{"formula": "clean cubic TaN(100) in a distorted geometry", "case": "C atom (bonded to H, 2 C and Mg, and to Ta of the surface; C-C 1.42 to 1.43 Å, C-Mg 2.38 Å, C-surface Ta 2.81 Å) of intact adsorbed MgCp2, areal coverage of 0.65 per square nanometer", "xc": "r2SCAN ΔSCF on r2SCAN+rVV10 geometries", "remark": "its lab check passed, but had no case like this; the thin slab distorts; the surface is metastable, as it has a lower form; partly dissociated, with a bond stretched by over 18%; the slab is probably too thin, so it may be 0.4 eV off", "core-level C 1s binding energy (from the Fermi level, calibrated to one measured line) [eV]": 285.15}
{"formula": "OH- and NH-covered beta-phase Si3N4(0001) (6.0 and 6.0 per nm², respectively)", "case": "C atom (bonded to 3 H and C; 2.7 Å above the adsorbate-free surface's top heavy atom) of intact adsorbed GaEt3, areal coverage of 0.67 per square nanometer", "xc": "r2SCAN ΔSCF on r2SCAN+rVV10 geometries", "remark": "its lab check passed, but had no case like this; the surface is metastable, as it has a lower form", "core-level C 1s binding energy (from the vacuum level of the adsorbate-free surface, calibrated to one measured line) [eV]": 289.29}
{"formula": "α-cristobalite SiO2(101) at a surface fluorine coverage of 4.9 nm⁻²", "case": "C atom (bonded to 3 H and C; C-C 1.52 Å) of intact adsorbed Hf(NEtMe)4, areal coverage of 0.61 per square nanometer", "xc": "HSE06 ΔSCF on r2SCAN+rVV10 geometries", "remark": "its lab check passed, but had no case like this", "core-level C 1s binding energy (from the vacuum level of the adsorbate-free surface, calibrated to one measured line) [eV]": 291.09}
{"formula": "hydroxyl-covered monoclinic ZrO2(-111) with a bridging OH density of 4.5 × 10¹⁴ cm⁻²", "case": "C atom (bonded to 2 H and 2 C; one of 2 alike) of intact adsorbed tricarbonyl(1,3-cyclohexadiene)ruthenium, areal coverage of 0.75 per square nanometer", "xc": "r2SCAN ΔSCF on r2SCAN+rVV10 geometries", "remark": "its lab check passed, but had no case like this", "core-level C 1s binding energy (from the vacuum level of the adsorbate-free surface, calibrated to one measured line) [eV]": 290.19}
{"formula": "wurtzite ZnO(10-10) face after fluorination to 11.9 F atoms per nm²", "case": "C atom (in C5HF6O2; bonded to O and 2 C; one of 2 alike) of reacted hexafluoroacetylacetone (enol) (split into C5HF6O2 (on Zn) and H (on O)), areal coverage of 0.75 per square nanometer", "xc": "HSE06 ΔSCF on r2SCAN+rVV10 geometries", "remark": "its lab check passed, but had no case like this; the surface is metastable, as it has a lower form; other products may be lower; less sure, as electrons probably drifted into a level that the hole pulls down", "core-level C 1s binding energy (from the vacuum level of the adsorbate-free surface, calibrated to one measured line) [eV]": 294.09}
{"formula": "clean monoclinic HfO2(001) surface", "case": "C atom (bonded to 2 C and F) of intact adsorbed hexafluorobutadiene, areal coverage of 0.95 per square nanometer", "xc": "PBEsol ΔSCF on r2SCAN+rVV10 geometries", "remark": "its lab check passed, but had no case like this; the surface is metastable, as it has a lower form; at best metastable, as a reacted form is lower; a bond of the surface opens", "core-level C 1s binding energy (from the vacuum level of the adsorbate-free surface, calibrated to one measured line) [eV]": 292.74}
{"formula": "Co(0001) (clean surface)", "case": "C atom (bonded to H and 2 C, and to 2 Co of the surface) of intact adsorbed benzotriazole, areal coverage of 1.19 per square nanometer", "xc": "RPBE ΔSCF on r2SCAN+rVV10 geometries", "remark": "its lab check passed, but had no case like this", "core-level C 1s binding energy (from the Fermi level, calibrated to one measured line) [eV]": 284.86}
{"formula": "hydroxylated α-Al2O3(0001) (15.3 bridging OH/nm²)", "case": "C atom (in a molecule with no bond to the surface; bonded to 3 H and Si; one of 3 alike) of intact adsorbed SiMe3(OEt), areal coverage of 0.73 per square nanometer", "xc": "PBEsol ΔSCF on r2SCAN+rVV10 geometries", "remark": "its lab check passed, but had no case like this", "core-level C 1s binding energy (from the vacuum level of the adsorbate-free surface, calibrated to one measured line) [eV]": 288.99}